DFT results

Formula  Space group  Functional  Result
Na₃Ce₂AcS₆  No. 12  r2SCAN+rVV10  sizes of spin moments (with spin-orbit coupling, Ce) 0.98 μB
MnIrPt₁₄  No. 38  r2SCAN  sizes of spin moments (with spin-orbit coupling, Mn) 4.06 μB; sizes of spin moments (with spin-orbit coupling, Ir) 0.15 μB
HfZrTiIr  No. 44  r2SCAN  sizes of spin moments (with spin-orbit coupling, Zr) 0.19 μB; sizes of spin moments (with spin-orbit coupling, Ti) 0.46 μB
CeAm₂Po₃  No. 71  r2SCAN+rVV10  sizes of spin moments (with spin-orbit coupling, Ce) 1.24 μB; sizes of spin moments (with spin-orbit coupling, Am) 6.51 μB